Computed values

Task: estimate the r²SCAN result for the (211) surface of Ca4IrGa12 (Im-3m).
Answer: surface energy per unit area 0.83 J m⁻²

Q: What does r2SCAN+rVV10 give for the (001) surface of Cs2Cu2MgI6 (P21/m)?
A: The surface energy per unit area is 0.17 J m⁻².

Q: What does r²SCAN give for the (10-14) face of LiNbO3-type PbZnO3 (remark: may be polar)?
A: The surface energy per unit area is 1.20 J m⁻².

Q: What does r²SCAN give for the (211) surface of Zn8Be4Sn5Si7N24 (P1) (remark: may be polar)?
A: The surface energy per unit area is 1.95 J m⁻².

Q: What does r2SCAN+rVV10 give for the (110) face of monoclinic thallium(I) trithiocarbonate (C2/c)?
A: The surface energy per unit area is 0.25 J m⁻².

Task: estimate the r²SCAN result for the (0001) face of hexagonal Pt2Nb4N3 (P6_3/mmc).
Answer: surface energy per unit area 1.37 J m⁻²

Q: What does r²SCAN give for the (01-12) face of rhombohedral zinc sulphide (R3m) (remark: may be polar)?
A: The surface energy per unit area is 0.94 J m⁻².

Task: estimate the r²SCAN result for the (100) face of orthorhombic Si2O3Se (Ima2).
Answer: surface energy per unit area 1.28 J m⁻²

Task: estimate the r²SCAN result for the (001) face of tetragonal SmRuGe (I4/mmm).
Answer: surface energy per unit area 0.53 J m⁻²

Task: estimate the r²SCAN result for the (100) surface of CuV2O6 (P-1) (remark: perhaps lowered by a distortion).
Answer: surface energy per unit area 0.58 J m⁻²

Task: estimate the r2SCAN+rVV10 result for the (100) surface of MgZn2Cl6 (I212121).
Answer: surface energy per unit area 0.38 J m⁻²

Task: estimate the r²SCAN result for the (001) face of orthorhombic Ti3AgAu2Al3 (Cmcm).
Answer: surface energy per unit area 1.30 J m⁻²

Q: What does r²SCAN give for the (100) surface of In7GeCAs7S32 (P1) (remark: may be polar)?
A: The surface energy per unit area is 0.30 J m⁻².

Q: What does r²SCAN give for the (118) face of tetragonal ordered Hf0.5Ti0.5Ga2 (I-4m2)?
A: The surface energy per unit area is 1.35 J m⁻².

Q: What does r²SCAN give for the (10-11) surface of Pb3Ir4O14 (R-3m)?
A: The surface energy per unit area is 1.11 J m⁻².

Task: estimate the r²SCAN result for the (10-14) face of rhombohedral La15Al16O48 (R32).
Answer: surface energy per unit area 1.53 J m⁻²

Task: estimate the r²SCAN result for the (100) face of orthorhombic IrPt3Si2 (Pmn2_1).
Answer: surface energy per unit area 2.00 J m⁻²

Task: estimate the r²SCAN result for the (116) face of tetragonal V2Ru (I4/mmm).
Answer: surface energy per unit area 3.23 J m⁻²

Task: estimate the r²SCAN result for the (01-12) face of trigonal MgRuS2 (P-3m1).
Answer: surface energy per unit area 0.97 J m⁻²

Q: What does r²SCAN give for the (0001) face of trigonal thallium iridate (P3_121)?
A: The surface energy per unit area is 1.09 J m⁻².

Q: What does r2SCAN+U give for the (10-10) face of trigonal CuCo5Au6O12 (P-31m)?
A: The surface energy per unit area is 1.12 J m⁻².

Q: What does r2SCAN+rVV10 give for the (310) face of orthorhombic B3AsP2 (Cmc2_1)?
A: The surface energy per unit area is 1.67 J m⁻².

Q: What does r²SCAN give for the (201) face of orthorhombic silver sulfide bromide (Cmcm) (remark: perhaps lowered by a distortion)?
A: The surface energy per unit area is 0.19 J m⁻².

Task: estimate the r2SCAN+rVV10 result for the (111) face of orthorhombic BaScN3 (Cmme).
Answer: surface energy per unit area 0.82 J m⁻²